Task: estimate the WC result for the Ti-Mo-Co compound TiMoCo<sub>4</sub> (space group R-3m, rhombohedral) (remark: doubtful: it includes the strain energy of another functional's geometry).
Answer: formation energy from the elements -0.2 eV atom⁻¹

Q: What does MACE-MPA-0 (machine-learned potential) give for Hf2ZrTiO8 (space group C222)?
A: The formation energy from the elements is -3.5 eV atom⁻¹.

Q: What does PET-OMAD-S (machine-learned potential) give for BAl<sub>2</sub>N<sub>2</sub>As (space group I-4m2, tetragonal)?
A: The formation energy from the elements is -0.5 eV atom⁻¹.

Task: estimate the PBEsol result for TaSbO<sub>5</sub> (space group Amm2, orthorhombic).
Answer: formation energy from the elements -2.1 eV atom⁻¹

As measured, AuZn (Pm-3m) has a formation enthalpy of -46.1 kJ/mol, or -0.239 eV/atom (298 K).
Task: estimate the AM05 result for B2 AuZn (space group Pm-3m).
Answer: formation energy from the elements -0.2 eV atom⁻¹

Q: What does PBE give for GeBiSb<sub>3</sub>Te<sub>7</sub> (space group P3m1, trigonal) (remark: doubtful: it includes the strain energy of another functional's geometry)?
A: The formation energy from the elements is -0.1 eV atom⁻¹.

Task: estimate the r2SCAN result for Sn<sub>3</sub>N<sub>4</sub> (tin nitride) (space group P31c, trigonal).
Answer: formation energy from the elements 0.2 eV atom⁻¹

Q: What does optB88-vdW give for C16 Zr<sub>2</sub>Rh?
A: The formation energy from the elements is -0.6 eV atom⁻¹.

Q: What does r2SCAN give for Mg<sub>5</sub>Zn<sub>2</sub>O<sub>7</sub> (magnesium zinc oxide) (space group Immm, orthorhombic)?
A: The formation energy from the elements is -2.6 eV atom⁻¹.

Q: What does SevenNet-l3i5 (machine-learned potential) give for Sr2BiNbO6 (space group Pmm2)?
A: The formation energy from the elements is -2.3 eV atom⁻¹.

Q: What does PBEsol give for NaCuMgTe2 (space group P-4m2)?
A: The formation energy from the elements is -0.4 eV atom⁻¹.

Task: estimate the PBE result for Cs2Pb2Br3I3 (space group Cmmm) (remark: doubtful: it includes the strain energy of another functional's geometry).
Answer: formation energy from the elements -1.3 eV atom⁻¹

Task: estimate the revPBE result for SrZrB<sub>4</sub>C<sub>4</sub> (space group P4/m, tetragonal) (remark: doubtful: it includes the strain energy of another functional's geometry).
Answer: formation energy from the elements -0.3 eV atom⁻¹

Task: estimate the PBEsol result for Ge2N2O (space group Imm2) (remark: doubtful).
Answer: formation energy from the elements -0.6 eV atom⁻¹

Q: What does SevenNet-l3i5 (machine-learned potential) give for Li<sub>16</sub>Sb<sub>2</sub>N<sub>8</sub>O (space group R-3, rhombohedral)?
A: The formation energy from the elements is -0.6 eV atom⁻¹.

Q: What does vdW-DF-C09 give for Ti2SSe2Te (space group Cm)?
A: The formation energy from the elements is -1.2 eV atom⁻¹.

Task: estimate the optB88-vdW result for LiLaRu<sub>2</sub>O<sub>6</sub> (lithium lanthanum ruthenium oxide) (space group Imm2, orthorhombic) (remark: doubtful: it includes the strain energy of another functional's geometry).
Answer: formation energy from the elements -2.0 eV atom⁻¹

Task: estimate the r2SCAN result for ordered Sr<sub>0.5</sub>Ca<sub>0.5</sub>SnO<sub>3</sub> (space group P4/mmm, tetragonal).
Answer: formation energy from the elements -2.4 eV atom⁻¹

Q: What does PBE give for LaSb<sub>2</sub>FeO<sub>6</sub> (space group R3, rhombohedral) (remark: doubtful: it includes the strain energy of another functional's geometry)?
A: The formation energy from the elements is -1.7 eV atom⁻¹.

Q: What does PET-OMat-S (machine-learned potential) give for ordered Ga<sub>1.5</sub>Al<sub>1.5</sub>SbN<sub>2</sub> (space group Cm, monoclinic)?
A: The formation energy from the elements is -0.4 eV atom⁻¹.

Task: estimate the PBE+D3 result for In3Tl2AlSb6 (space group C222) (remark: doubtful: it includes the strain energy of another functional's geometry).
Answer: formation energy from the elements 0.0 eV atom⁻¹

In the lab, CdS (ZnS type) shows a formation enthalpy of -162 kJ/mol.
Q: What does PBEsol give for CdS (space group P63mc)?
A: The formation energy from the elements is -0.6 eV atom⁻¹.

Q: What does PBEsol give for the Co-Pt-Al compound CoPtAl (space group F-43m, cubic)?
A: The formation energy from the elements is -0.2 eV atom⁻¹.

Task: estimate the PET-OMat-S (machine-learned potential) result for TiTaNiAl9 (space group Fmm2).
Answer: formation energy from the elements -0.3 eV atom⁻¹